crystal & symmetry & case & functional & result \\
\hline
Rb2LaScS4 & P2/m & - & DFT (r2SCAN) & static dielectric constant 16 \\
SnSi7 & R3m & -3% biaxial strain in the (0001) plane & DFT (r2SCAN) & strain normal to the (0001) plane 1.502 % \\